Simulation summary

With DFT (PBEsol), we obtain for magnesium-site germanium (GeMg) in karrooite (magnesium dititanate) [Cmcm, No. 63] (1 out of 6) a ΔE_sub of 4.48 eV.

Calculations on orthorhombic Cd₄Hg₂SeSTe₄ [C222, No. 21] with DFT (r2SCAN) yield a formation energy from the elements of -0.49 eV atom⁻¹.

With r2SCAN+D3(BJ)-ATM+SOC, we obtain for a neutral cadmium-site vacancy (VCd) (site 4 of 5) in trigonal Cd₅ZnS₄Te₂ [P3m1, No. 156] (supercell size: 36 atoms, reference: pure elements) a formation energy E_f of 1.48 eV.

With hybrid DFT (HSE06), we obtain for the (1 0 0) facet of tetragonal ordered CsCl₀.₇₅Br₀.₂₅ [I4/mmm, No. 139] (thickness t = 10.5 Å) a calculated band gap E_g of 5.42 eV.

With hybrid DFT (HSE06), we obtain for oxygen-site nitrogen (NO) (site 1 of 3) in monoclinic Mn₃TeO₈ [C2/m, No. 12] (6.25% N doping) (remark: not the ground state) a net magnetic moment of the simulation cell (spin only) of 21 μB and a largest atomic spin magnetic moment of 3.473 μB.

Calculations on a sheet of SbTeCl [P3m1] (1 layer) with TASK (remark: doubtful) yield an IP of 6.96 eV.

Calculations on Br substituting for I in a sheet of NbO2I (25% Br) with MGGAC (remark: doubtful) yield a conduction band minimum below the vacuum level of 5.14 eV.

With DFT (PBEsol), we obtain for lead-site arsenic (AsPb) in inverse perovskite Ba₃PbO (1 out of 7) a ΔE_sub of -0.45 eV.

Calculations on nickel-site copper (CuNi) in cubic Nb₃Ni [Pm3̄n, No. 223] (1 out of 8) with DFT (r2SCAN) yield a ΔE_sub of 0.52 eV.

Calculations on cobalt-site manganese (MnCo) in rhombohedral CoSnF₆ [R3̄, No. 148] (1 out of 4) with HISS yield a calculated widest gap in the density of states around E_F of 4.964 eV, a calculated energy gap between occupied and unoccupied states of 4.964 eV, a net magnetic moment of the simulation cell (spin only) of 14 μB and a largest atomic spin magnetic moment of 4.466 μB.

Calculations on the (0 1 0) facet of orthorhombic SmSeO₃Cl [Pnma, No. 62] (thickness t = 3.6 Å) with DFT (r2SCAN) yield a net magnetization of 0.83 μB per atom.

Calculations on the (1 1 0) facet of tetragonal Sc₄NiCu₃ [P4/mmm, No. 123] (thickness t = 9.0 Å) with hybrid DFT (HSE06) yield an average DOS within approximately ±0.2 eV of the Fermi level of 0.623 states/eV per atom.

With DFT (r2SCAN), we obtain for a neutral La vacancy in MgLa2GeO6 [R-3] (30-atom cell, from the pure elements) a formation energy E_f of 13.61 eV.

Calculations on the (101̄1) facet of rhombohedral RuIr₄ [R3̄m, No. 166] (thickness t = 4.7 Å) with PET-OMAD-S (machine-learned potential) yield a surface energy γ of 2.98 J/m2.

With hybrid DFT (HSE06), we obtain for monoclinic ordered Sr₂Mg₀.₅Zn₀.₅SbAs [Cm, No. 8] a calculated band gap E_g of 1.04 eV.

Calculations on the (0 1 0) facet of monoclinic Tl₂Se₅ [C2/m, No. 12] (thickness t = 12.3 Å) with WC yield a conduction band minimum below the vacuum level of 4.24 eV.

With r2SCAN+D4, we obtain for the (0 0 1) facet of LiInSi₂O₆ pyroxene (thickness t = 5.1 Å) a calculated band gap E_g of 1.83 eV.

Calculations on the (110) surface of HfTiCu [P4/nmm] (10.8 Å film) with DFT (r2SCAN) yield a workfunction of 3.95 eV.

Calculations on Sb substituting for Si (site 5 of 5) in Sn3Si5C6Ge2 [P1] (1 in 10) with hybrid DFT (HSE06) (remark: doubtful: the cells may differ in a second way, such as a distortion that only some of them made, so their differences needn't come from the stated change) yield a ΔE_sub of 1.31 eV.

Calculations on the (112̄0) facet of trigonal CoNiCu₄ [P3m1, No. 156] (thickness t = 7.5 Å) with hybrid DFT (HSE06) yield a net magnetization of 0.48 μB per atom.

Calculations on the (110) surface of TaWSi4 [P4/mmm] (11.4 Å film) with DFT (PBEsol) yield a surface energy γ of 2.54 J/m2.

With DFT (r2SCAN), we obtain for aluminum-site tin (SnAl) (15-fold site) in monoclinic Ir₂Al₈Ge [C2/m, No. 12] (12.5% Sn doping) a lattice parameter a of 7.019 Å, a b of 14.72 Å, a c lattice constant of 4.731 Å, a mean distance between the dopant and its 15 nearest neighbours of 3.076 Å and a relative change in volume per atom of 4.824 %.

Calculations on the (11-20) surface of BaCu2Se2 [P-3m1] (6.3 Å film) with PBEsol+D3 (remark: doubtful: it includes the strain energy of another functional's geometry) yield a surface energy γ of 0.49 J/m2.

Calculations on the (1 1 0) facet of tetragonal Zr₂RuPd [P4/mmm, No. 123] (thickness t = 9.1 Å) with DFT (PBEsol) yield an average DOS within approximately ±0.2 eV of the Fermi level of 0.844 states/eV per atom.